First-principles data

## trigonal KBa₂PCl₂ (P3̄m1, trigonal)
r²SCAN+rVV10 results
net magnetization: 0.00 μB/atom

## orthorhombic AuVO₃ (Imma, orthorhombic), (011) surface, on: cation
DFT (r2SCAN) results
E_ads(H₂O) on a metal or metalloid ion: -1.01 eV
E_ads(NH₃) on a metal or metalloid ion: -2.18 eV

## hexagonal Nb₃S₄ (P6₃/m, hexagonal)
B3LYP results
calculated density: 4.77 g/cc

## triclinic Pd₁₅CuBeBi₇ (P1, triclinic), compare: mixture
PBEsol against the same mixture relaxed again results
PBEsol energy relative to the mixture of competing phases: 65 meV/atom

## Y3Ir2In3 (P-62m)
DFT (r2SCAN) results
formation enthalpy: -0.74 eV/atom

## tetragonal NbNi₅Zn₂Sb₂ (I4/mmm, tetragonal)
DFT (r2SCAN) results
remark: the magnetic order is undecided
maximum local magnetic moment: 0.30 Bohr magnetons
magnetisation μ0M: 0.00 T
magnitude of the spin polarization at the Fermi level: 0.00 %
energy by which FM order is favored over the best competing order: -2 meV per magnetic atom

## orthorhombic CuCo₂O₃ (Immm, orthorhombic)
DFT (r2SCAN) results
average volume per atom: 9.4 Å3/atom

## rhombohedral NaBa₇Bi₃Se₃ (R3, rhombohedral)
DFT (r2SCAN) results
bulk modulus: 27 GPa

## monoclinic Cu₉Ta₈O₂₄ (C2/m, monoclinic), (010) surface
DFT (r2SCAN) results
surface energy per unit area: 0.90 J/m2

## orthorhombic ZnSnN₂ (Pmc2₁, orthorhombic)
hybrid DFT (HSE06) results
computed E_gap: 1.31 eV

## cubic LaMgNi₄ (F4̄3m, cubic)
DFT (r2SCAN) results
formation enthalpy: -0.24 eV/atom

## orthorhombic BiRh₃Te₂ (Cmcm, orthorhombic)
r²SCAN+rVV10 results
bulk modulus: 139 GPa

## SnWO4 (C2/c)
hybrid DFT (HSE06) results
net magnetization: 0.00 μB/atom

## triclinic FeAl₁₀Mo₉O₃₀ (P1, triclinic)
r²SCAN+U results
average volume per atom: 11.9 Å3/atom

## monoclinic Y₅AlTe₄ (C2/m, monoclinic), (312̄) surface
DFT (r2SCAN) results
remark: on (31−2), N next to Y, H to Al and Y
r2SCAN NH₃* dissociation barrier: 0.94 eV
r2SCAN TS energy for NH₃ dissociation relative to the gas-phase molecule and clean surface: -0.13 eV
NH₃ dissociated-state energy with the fragments next to each other (r2SCAN meta-GGA): -1.30 eV

## orthorhombic ScNiAl (Imma, orthorhombic), (110) surface, treated as non-magnetic
DFT (r2SCAN) results
surface energy per unit area: 1.77 J/m2